Calculated properties

r2SCAN+rVV10 run on free-standing (110) film of 14 cation layers cut from zinc blende (F-43m) ZnO, Miller indices referred to a 4.5 × 4.5 × 4.5 Å cell, clean surface (remark: not checked against measurements) finished: interlayer separation Δz between cation planes 7 and 8 (plane 1 at the surface, two-face average) = 1.604 Å